Simulation summary

Pd5CrP (space group No. 123), neutral vacancy on the Pd sublattice (V_Pd) (12-fold site), 28-atom cell / DFT-PBEsol / electronic density of states near the Fermi level (within about 0.4 eV): 0.718 states/eV per atom / spin polarisation near the Fermi level: 66.99 % / net μ_spin per cell: 13.5 μB / maximum site-projected spin moment: 3.228 μB
NiLi2O3(010) slab (space group No. 12), 8.4 Å film / PET-OMat-S (machine-learned potential) / surface formation energy: 1.98 J m-2